Computed values

At the r2SCAN+rVV10 level, CuInTe2(110) (I-42d) covered by CuGaTe2(110) (I-42d) shows an interface separation work (W_sep) of 0.96 J m⁻², a minimum distance across the interface of 2.57 Å and an interfacial dipole step Δ_dip of 0.07 eV.
At the r2SCAN+rVV10 level, GeSe(001) (Pnma) covered by CsPbCl3(110) (Pm-3m) shows an interface separation energy of 0.20 J m⁻², a minimum interfacial distance of 3.20 Å and an interface dipole (ID) of -0.12 eV.
At the r2SCAN+rVV10 level, LiBr(100) (Fm-3m) covered by Zr2Ni(110) (I4/mcm) (remark: this method failed a lab check: work of separation) shows an interface separation energy of 0.76 J m⁻².
According to r2SCAN+rVV10, BiS2(10-1) (C2/m) covered by PbS(100) (Fm-3m) has an interface separation energy of 0.65 J m⁻², a minimum interfacial distance of 2.83 Å and an interface dipole (ID) of -0.64 eV.
According to r2SCAN+rVV10, FeSn2(110) (I4/mcm) covered by CoB(001) (Pnma) has an interface separation energy of 2.81 J m⁻², a minimum interfacial distance of 2.16 Å and a contact potential difference Φ(film) − Φ(substrate) of 0.53 eV.
According to r2SCAN+rVV10, AgGaS2(101) (I-42d) covered by TaN(10-10) (P-6m2) (remark: this method failed a lab check: work of separation) has an interface separation energy of 0.74 J m⁻².
At the r2SCAN+rVV10 level, K2HgO2(101) (I4/mmm) covered by K3Bi(10-11) (P6_3/mmc) shows an interface separation energy of 0.56 J m⁻², a minimum interfacial distance of 2.59 Å and an interface dipole (ID) of 1.20 eV.
According to r2SCAN+rVV10, a film of Nb(110) on Ti2N(111) has a work of interfacial separation per unit area of 3.69 J m⁻², an interfacial work of adhesion (bounded above by 2γ of the metal) of 3.69 J m⁻², a contact angle of 61 degrees and a film–substrate separation of 2.19 Å.